Relaxed structures from a DFT study of In on Ge's site next to In on Ge's site in Ge (Fd-3m)

They can include metastable forms and reference structures, such as a clean host or a free molecule. Learned potentials proposed many of the starting structures, and made any amorphous part.

A periodic cell (Ge214In2, charge -1, net moment 1 μB), relaxed in HSE06:
216
Lattice="-16.9712 0.0001 0 -0.0001 16.9732 0 0 0 -16.9735" pbc="T T T"
Ge -16.226 0.663 -16.257
Ge -10.606 0.706 -16.265
Ge -13.437 3.534 -16.269
Ge -7.772 3.536 -16.266
Ge -16.247 6.382 -16.302
Ge -10.609 6.366 -16.266
Ge -4.995 6.403 -16.257
Ge -13.423 9.207 -16.268
Ge -7.8 9.215 -16.266
Ge -2.124 9.192 -16.269
Ge -16.263 12.02 -16.266
Ge -10.612 12.018 -16.265
Ge -4.951 12.024 -16.265
Ge -13.414 14.83 -16.266
Ge -7.802 14.828 -16.264
Ge -2.121 14.858 -16.266
Ge -5.016 0.641 -16.151
In -2.024 3.634 -16.169
Ge -12.022 2.12 -14.851
Ge -14.872 4.938 -14.865
Ge -9.191 4.949 -14.853
Ge -12.029 7.774 -14.852
Ge -6.394 7.811 -14.851
Ge -0.72 7.757 -14.864
Ge -14.855 10.601 -14.852
Ge -3.537 10.607 -14.851
Ge -0.708 13.438 -14.853
Ge -14.818 16.236 -14.852
Ge -0.642 2.007 -14.787
Ge -6.402 2.113 -14.807
Ge -3.651 5.016 -14.787
Ge -9.206 10.614 -14.847
Ge -12.015 13.424 -14.847
Ge -6.369 13.432 -14.846
Ge -3.545 16.228 -14.807
Ge -9.198 16.261 -14.846
Ge -13.43 0.702 -13.433
Ge -7.81 0.707 -13.408
Ge -2.112 0.663 -13.4
Ge -16.247 3.5 -13.421
Ge -10.609 3.536 -13.436
Ge -4.994 3.545 -13.4
Ge -13.452 6.354 -13.448
Ge -7.782 6.368 -13.435
Ge -2.158 6.382 -13.421
Ge -16.275 9.178 -13.448
Ge -10.614 9.19 -13.437
Ge -4.956 9.199 -13.433
Ge -13.44 12.016 -13.437
Ge -7.784 12.02 -13.433
Ge -2.121 12.02 -13.436
Ge -16.261 14.848 -13.435
Ge -10.61 14.846 -13.433
Ge -4.95 14.82 -13.408
Ge -14.826 2.119 -12
Ge -9.214 2.121 -12.002
Ge -3.536 2.121 -12.029
Ge -0.72 4.938 -12.046
Ge -12.029 4.951 -12.028
Ge -6.394 4.951 -11.992
Ge -14.856 7.773 -12.03
Ge -9.198 7.779 -12.023
Ge -3.539 7.803 -12
Ge -12.024 10.605 -12.023
Ge -6.368 10.611 -12.018
Ge -0.707 10.601 -12.028
Ge -14.85 13.432 -12.023
Ge -9.192 13.437 -12.019
Ge -3.536 13.416 -12.002
Ge -0.707 16.236 -11.992
Ge -12.019 16.262 -12.018
Ge -6.367 16.263 -12.02
Ge -16.259 0.702 -10.603
Ge -10.613 0.702 -10.595
Ge -4.949 0.708 -10.61
Ge -13.423 3.535 -10.596
Ge -7.8 3.536 -10.588
Ge -2.124 3.533 -10.611
Ge -16.275 6.354 -10.625
Ge -10.614 6.365 -10.613
Ge -4.956 6.37 -10.603
Ge -13.44 9.189 -10.614
Ge -7.783 9.193 -10.609
Ge -2.123 9.206 -10.596
Ge -16.264 12.016 -10.613
Ge -10.609 12.021 -10.608
Ge -4.955 12.016 -10.595
Ge -13.436 14.847 -10.609
Ge -2.121 14.83 -10.588
Ge -7.778 14.851 -10.603
Ge -12.016 2.12 -9.189
Ge -6.365 2.121 -9.192
Ge -0.706 2.12 -9.195
Ge -14.855 4.951 -9.202
Ge -9.206 4.955 -9.188
Ge -3.537 4.951 -9.195
Ge -12.024 7.78 -9.197
Ge -6.368 7.785 -9.192
Ge -0.707 7.774 -9.202
Ge -14.849 10.605 -9.197
Ge -9.193 10.61 -9.193
Ge -3.537 10.613 -9.189
Ge -12.02 13.437 -9.193
Ge -6.365 13.441 -9.187
Ge -0.702 13.424 -9.188
Ge -14.844 16.262 -9.192
Ge -9.189 16.266 -9.187
Ge -3.536 16.265 -9.192
Ge -13.422 0.702 -7.786
Ge -7.774 0.707 -7.772
Ge -2.12 0.706 -7.779
Ge -16.263 3.536 -7.782
Ge -10.612 3.538 -7.785
Ge -4.951 3.537 -7.779
Ge -13.44 6.365 -7.787
Ge -7.784 6.369 -7.782
Ge -2.121 6.366 -7.782
Ge -16.264 9.19 -7.787
Ge -10.609 9.194 -7.781
Ge -4.955 9.207 -7.786
Ge -13.435 12.021 -7.781
Ge -7.779 12.026 -7.777
Ge -2.12 12.018 -7.785
Ge -16.26 14.846 -7.782
Ge -10.604 14.851 -7.777
Ge -4.95 14.856 -7.772
Ge -14.828 2.121 -6.386
Ge -9.206 2.123 -6.378
Ge -3.533 2.124 -6.363
Ge -0.708 4.949 -6.364
Ge -12.015 4.955 -6.379
Ge -6.369 4.956 -6.371
Ge -14.85 7.779 -6.371
Ge -9.192 7.784 -6.365
Ge -3.536 7.801 -6.386
Ge -12.02 10.61 -6.366
Ge -6.365 10.615 -6.361
Ge -0.702 10.614 -6.379
Ge -14.845 13.437 -6.365
Ge -9.188 13.442 -6.36
Ge -3.534 13.424 -6.378
Ge -12.014 16.266 -6.361
Ge -0.702 16.261 -6.371
Ge -6.353 16.277 -6.349
Ge -16.235 0.707 -4.982
Ge -13.414 3.536 -4.972
Ge -7.802 3.539 -4.974
Ge -16.261 6.368 -4.954
Ge -10.61 6.369 -4.956
Ge -4.95 6.394 -4.982
Ge -13.436 9.193 -4.955
Ge -7.778 9.199 -4.951
Ge -2.121 9.215 -4.972
Ge -16.26 12.02 -4.956
Ge -10.604 12.026 -4.951
Ge -2.119 14.828 -4.974
Ge -13.43 14.852 -4.951
Ge -10.599 0.707 -4.946
Ge -4.937 0.72 -4.928
Ge -2.121 3.536 -4.945
Ge -4.95 12.03 -4.946
Ge -7.772 14.858 -4.944
Ge -0.663 2.113 -3.574
Ge -6.381 2.158 -3.553
Ge -14.818 4.951 -3.566
Ge -3.545 4.995 -3.574
Ge -0.707 7.811 -3.566
Ge -3.5 16.249 -3.554
Ge -12.019 2.121 -3.538
Ge -9.198 4.956 -3.541
Ge -12.019 7.785 -3.541
Ge -6.367 7.783 -3.539
Ge -14.844 10.611 -3.541
Ge -9.189 10.615 -3.537
Ge -3.536 10.61 -3.538
Ge -12.014 13.441 -3.537
Ge -0.702 13.432 -3.541
Ge -6.353 13.453 -3.526
Ge -14.846 16.263 -3.539
Ge -9.176 16.277 -3.526
Ge -2.006 0.641 -2.187
Ge -16.226 3.545 -2.166
Ge -5.015 3.651 -2.187
Ge -2.112 6.403 -2.167
Ge -13.437 0.708 -2.121
Ge -7.756 0.72 -2.109
Ge -10.606 3.537 -2.123
Ge -13.43 6.37 -2.128
Ge -7.81 6.394 -2.122
Ge -16.259 9.199 -2.128
Ge -10.613 9.207 -2.127
Ge -4.949 9.192 -2.121
Ge -13.422 12.016 -2.127
Ge -7.774 12.03 -2.122
Ge -2.12 12.024 -2.123
Ge -16.234 14.82 -2.122
Ge -10.6 14.856 -2.122
Ge -4.937 14.874 -2.109
In -3.633 2.023 -0.805
Ge -0.642 5.016 -0.823
Ge -14.856 2.121 -0.708
Ge -9.191 2.124 -0.705
Ge -12.022 4.951 -0.709
Ge -6.402 4.995 -0.717
Ge -14.827 7.803 -0.71
Ge -9.214 7.801 -0.708
Ge -3.536 7.773 -0.708
Ge -12.016 10.613 -0.709
Ge -6.365 10.61 -0.708
Ge -0.706 10.607 -0.709
Ge -14.828 13.416 -0.708
Ge -9.206 13.424 -0.706
Ge -3.533 13.439 -0.705
Ge -6.381 16.249 -0.672
Ge -0.662 16.228 -0.717
Ge -12.019 16.265 -0.708

A periodic cell (Ge214In2, charge -2), relaxed in HSE06:
216
Lattice="-16.9712 0.0001 0 -0.0001 16.9732 0 0 0 -16.9735" pbc="T T T"
Ge -16.246 0.715 -16.286
Ge -10.605 0.705 -16.265
Ge -13.42 3.538 -16.283
Ge -7.816 3.53 -16.304
Ge -2.124 3.534 -16.251
Ge -16.264 6.365 -16.264
Ge -10.608 6.367 -16.268
Ge -4.943 6.383 -16.286
Ge -13.436 9.193 -16.267
Ge -7.777 9.193 -16.265
Ge -2.12 9.21 -16.283
Ge -16.262 12.022 -16.268
Ge -10.605 12.024 -16.266
Ge -4.952 12.024 -16.265
Ge -2.127 14.814 -16.304
Ge -13.436 14.853 -16.265
Ge -7.775 14.855 -16.263
Ge -4.946 0.711 -16.249
Ge -12.021 2.121 -14.852
Ge -0.683 2.104 -14.866
Ge -6.402 2.154 -14.89
Ge -14.83 4.943 -14.87
Ge -9.193 4.953 -14.856
Ge -3.554 4.974 -14.866
Ge -12.02 7.781 -14.854
Ge -6.364 7.777 -14.852
Ge -0.714 7.8 -14.87
Ge -14.849 10.609 -14.854
Ge -9.19 10.609 -14.853
Ge -3.537 10.608 -14.852
Ge -12.02 13.44 -14.853
Ge -0.705 13.437 -14.856
Ge -3.504 16.228 -14.89
Ge -14.852 16.266 -14.852
Ge -6.357 13.446 -14.845
Ge -9.184 16.273 -14.844
Ge -2.068 0.631 -13.514
Ge -16.25 3.554 -13.461
Ge -5.025 3.589 -13.513
Ge -2.103 6.379 -13.462
Ge -13.443 0.712 -13.433
Ge -7.761 0.712 -13.433
Ge -10.605 3.536 -13.437
Ge -13.435 6.369 -13.44
Ge -7.798 6.383 -13.43
Ge -16.26 9.194 -13.44
Ge -10.613 9.202 -13.441
Ge -4.945 9.186 -13.433
Ge -13.427 12.016 -13.441
Ge -7.777 12.024 -13.439
Ge -2.121 12.024 -13.437
Ge -16.246 14.831 -13.43
Ge -10.605 14.853 -13.439
Ge -4.946 14.869 -13.433
In -3.59 2.066 -12.077
Ge -0.631 5.027 -12.077
Ge -14.865 2.124 -12.021
Ge -9.186 2.122 -12.023
Ge -12.023 4.95 -12.023
Ge -6.378 4.974 -12.041
Ge -14.813 7.816 -12.017
Ge -9.209 7.796 -12.025
Ge -3.533 7.763 -12.021
Ge -12.014 10.616 -12.025
Ge -6.364 10.608 -12.024
Ge -0.707 10.606 -12.023
Ge -14.833 13.421 -12.025
Ge -9.216 13.414 -12.024
Ge -3.535 13.443 -12.023
Ge -6.402 16.228 -11.991
Ge -12.021 16.266 -12.024
Ge -0.683 16.252 -12.041
Ge -5.026 0.631 -10.555
Ge -16.25 0.683 -10.591
Ge -10.605 0.707 -10.609
Ge -13.442 3.536 -10.609
Ge -7.763 3.534 -10.611
In -2.068 3.59 -10.556
Ge -16.226 6.403 -10.64
Ge -10.607 6.365 -10.608
Ge -4.974 6.379 -10.591
Ge -13.413 9.217 -10.608
Ge -7.795 9.21 -10.607
Ge -2.122 9.187 -10.609
Ge -16.264 12.023 -10.608
Ge -10.615 12.015 -10.607
Ge -4.95 12.024 -10.609
Ge -13.42 14.835 -10.607
Ge -7.816 14.814 -10.614
Ge -2.124 14.867 -10.611
Ge -12.023 2.122 -9.194
Ge -6.378 2.104 -9.17
Ge -14.867 4.946 -9.198
Ge -9.185 4.946 -9.199
Ge -12.023 7.778 -9.192
Ge -6.382 7.799 -9.201
Ge -0.711 7.762 -9.198
Ge -14.851 10.607 -9.192
Ge -9.201 10.614 -9.191
Ge -3.536 10.606 -9.194
Ge -12.015 13.428 -9.191
Ge -6.368 13.437 -9.192
Ge -0.712 13.444 -9.199
Ge -14.83 16.248 -9.202
Ge -9.193 16.262 -9.192
Ge -3.553 16.252 -9.17
Ge -0.631 2.069 -9.119
Ge -3.588 5.026 -9.119
Ge -13.435 0.705 -7.776
Ge -7.798 0.715 -7.762
Ge -2.103 0.684 -7.766
Ge -10.607 3.537 -7.78
Ge -4.973 3.554 -7.766
Ge -13.444 6.358 -7.787
Ge -7.776 6.365 -7.779
Ge -16.271 9.185 -7.787
Ge -10.608 9.191 -7.778
Ge -4.952 9.194 -7.776
Ge -13.438 12.021 -7.778
Ge -7.78 12.022 -7.778
Ge -2.121 12.023 -7.78
Ge -4.943 14.831 -7.761
Ge -16.264 14.854 -7.779
Ge -10.608 14.85 -7.778
Ge -16.226 3.504 -7.741
Ge -2.153 6.403 -7.742
Ge -3.533 2.124 -6.381
Ge -0.711 4.946 -6.382
Ge -12.023 4.952 -6.367
Ge -14.854 7.775 -6.369
Ge -9.192 7.778 -6.366
Ge -12.023 10.607 -6.365
Ge -6.366 10.609 -6.364
Ge -0.705 10.607 -6.367
Ge -14.851 13.438 -6.366
Ge -9.192 13.438 -6.365
Ge -12.02 16.264 -6.364
Ge -6.364 16.266 -6.368
Ge -14.812 2.127 -6.328
Ge -9.209 2.12 -6.349
Ge -6.382 4.943 -6.345
Ge -3.53 7.816 -6.328
Ge -3.537 13.421 -6.349
Ge -0.714 16.248 -6.345
Ge -16.26 0.705 -4.95
Ge -4.945 0.712 -4.958
Ge -2.122 3.536 -4.957
Ge -16.271 6.358 -4.959
Ge -10.608 6.366 -4.953
Ge -4.952 6.369 -4.95
Ge -13.438 9.191 -4.954
Ge -7.779 9.193 -4.952
Ge -16.263 12.021 -4.953
Ge -10.607 12.022 -4.951
Ge -13.436 14.851 -4.952
Ge -7.777 14.853 -4.951
Ge -10.613 0.704 -4.942
Ge -13.412 3.537 -4.928
Ge -7.795 3.537 -4.935
Ge -2.12 9.217 -4.928
Ge -4.953 12.016 -4.942
Ge -2.12 14.835 -4.935
Ge -12.014 2.12 -3.529
Ge -6.364 2.121 -3.537
Ge -0.707 2.122 -3.538
Ge -14.851 4.952 -3.538
Ge -9.201 4.954 -3.53
Ge -3.536 4.95 -3.538
Ge -12.023 7.779 -3.538
Ge -6.366 7.781 -3.536
Ge -0.705 7.778 -3.538
Ge -14.85 10.607 -3.538
Ge -9.192 10.608 -3.536
Ge -3.537 10.616 -3.529
Ge -12.021 13.438 -3.536
Ge -6.366 13.44 -3.535
Ge -0.704 13.428 -3.53
Ge -14.849 16.264 -3.536
Ge -9.19 16.264 -3.535
Ge -3.537 16.266 -3.537
Ge -13.427 0.704 -2.128
Ge -7.777 0.705 -2.12
Ge -2.121 0.707 -2.12
Ge -16.264 3.537 -2.122
Ge -10.615 3.538 -2.13
Ge -4.95 3.536 -2.12
Ge -13.438 6.366 -2.123
Ge -7.78 6.367 -2.123
Ge -2.121 6.365 -2.122
Ge -16.263 9.191 -2.123
Ge -10.607 9.193 -2.122
Ge -4.953 9.202 -2.128
Ge -13.436 12.022 -2.122
Ge -7.778 12.024 -2.12
Ge -2.12 12.015 -2.13
Ge -16.262 14.85 -2.123
Ge -10.605 14.852 -2.12
Ge -4.952 14.853 -2.12
Ge -14.834 2.12 -0.723
Ge -9.216 2.121 -0.731
Ge -3.535 2.122 -0.701
Ge -0.712 4.946 -0.7
Ge -12.015 4.954 -0.716
Ge -6.368 4.953 -0.708
Ge -14.851 7.778 -0.707
Ge -9.192 7.78 -0.707
Ge -3.537 7.795 -0.723
Ge -12.021 10.609 -0.707
Ge -6.366 10.61 -0.705
Ge -0.704 10.614 -0.716
Ge -14.849 13.438 -0.707
Ge -9.19 13.44 -0.704
Ge -3.537 13.414 -0.731
Ge -12.02 16.265 -0.705
Ge -6.357 16.273 -0.699
Ge -0.705 16.262 -0.708
